Calculated properties

compound; method; remark; result
one Cu adatom on a free-standing one-layer h-BN sheet with a single B vacancy whose 3 rim atoms are O in place of the host atoms; HSE06+rVV10 on r²SCAN+rVV10 geometries; not checked against measurements; barrier to cross the sheet from its landing position 2.54 eV
isolated Ru atom on defective free-standing ML 1H-MoS2 (one V_S, upper S sublayer); RPBE on r²SCAN+rVV10 geometries; "not checked against measurements; assumes that the spin changes freely"; "through-layer migration barrier for an atom landing on the upper face, relative to its landing site 4.04 eV; permeation barrier through the sheet from the lower side, relative to the adsorption site where the atom lands 2.42 eV"
single Ti atom on free-standing ML 1H-WS2 with a pair of nearest-neighbour vacant S columns; rev-vdW-DF2 on r²SCAN+rVV10 geometries; "not checked against measurements; assumes that the spin changes freely; leaving the opening costs more"; barrier to cross the sheet from its landing position 2.98 eV
one Ti atom on free-standing monolayer 1H-NbS2 with two S vacancies, one in each face and as close as they can be; rev-vdW-DF2; "not checked against measurements; a trap on the path costs more to leave"; barrier to cross the sheet from its landing position 1.79 eV
isolated Pd atom on suspended defect-free single-layer 2H-WSe2, strained 2% biaxially in tension; RPBE on r²SCAN+rVV10 geometries; not checked against measurements; barrier to cross the sheet from its landing position 2.97 eV
isolated Mo atom on defective free-standing ML 1H-WSe2 (one V_Se, upper Se sublayer); r²SCAN+rVV10; "not checked against measurements; the top is a crossing of two electronic states; from below, a trap on the path costs more to leave"; "through-layer migration barrier for an atom landing on the upper face, relative to its landing site 3.78 eV; permeation barrier through the sheet from the lower side, relative to the adsorption site where the atom lands 0.94 eV"
single Cs adatom on a free-standing pristine 1T-PtSe2 monolayer; RPBE on r²SCAN+rVV10 geometries; "not checked against measurements; may not be converged"; barrier to cross the sheet from its landing position 5.64 eV
isolated Cu atom on defective free-standing ML 1H-WSe2 (one V_Se, upper Se sublayer); RPBE on r²SCAN+rVV10 geometries; "not checked against measurements; the path crosses beside the opening"; "through-layer migration barrier for an atom landing on the upper face, relative to its landing site 3.85 eV; permeation barrier through the sheet from the lower side, relative to the adsorption site where the atom lands 2.25 eV"
one Ag atom on free-standing pristine monolayer h-BN, at 4% biaxial tension; HSE06+rVV10 on r²SCAN+rVV10 geometries; not checked against measurements; barrier to cross the sheet from its landing position 7.81 eV
single Mo atom on suspended 1H-MoS2 monolayer with a nearest opposite-face pair of S vacancies at 6% biaxial tension; HSE06+rVV10 on r²SCAN+rVV10 geometries; "not checked against measurements; assumes that the spin changes freely; leaving the opening costs more"; barrier to cross the sheet from its landing position 1.29 eV
single Pt atom on freestanding 1T-ZrS2 monolayer with two S vacancies at nearest sites on opposite faces; r²SCAN+rVV10; "not checked against measurements; the empty opening is metastable; assumes that the spin changes freely; leaving the opening costs more"; barrier to cross the sheet from its landing position 1.17 eV
one Ir atom on free-standing pristine monolayer h-BN, at 6% biaxial tension; RPBE on r²SCAN+rVV10 geometries; not checked against measurements; barrier to cross the sheet from its landing position 2.71 eV
single Y atom on freestanding h-BN monolayer with a 21.8° tilt grain boundary of pentagon-heptagon (5-7) pairs containing B-B bonds; rev-vdW-DF2 on r²SCAN+rVV10 geometries; not checked against measurements; "through-layer migration barrier for an atom landing on the upper face, relative to its landing site 4.47 eV; permeation barrier through the sheet from the lower side, relative to the adsorption site where the atom lands 4.47 eV"
one V atom on an ideal, vacancy-free GaSe ML membrane (freestanding); RPBE on r²SCAN+rVV10 geometries; "not checked against measurements; a trap on the path costs more to leave; the highest hop lies on one face, not in the crossing"; barrier to cross the sheet from its landing position 0.02 eV
one Ti atom on free-standing graphene with a 21.8° tilt boundary of pentagons and heptagons; rev-vdW-DF2 on r²SCAN+rVV10 geometries; "not checked against measurements; assumes that the spin changes freely"; barrier to cross the sheet from its landing position 4.12 eV
lone Sb adatom on a suspended h-BN sheet, one layer thick, with a tetravacancy of one N and its three neighbours, its 6 edge atoms replaced by O; HSE06+rVV10 on r²SCAN+rVV10 geometries; "not checked against measurements; assumes that the spin changes freely"; barrier to cross the sheet from its landing position 2.41 eV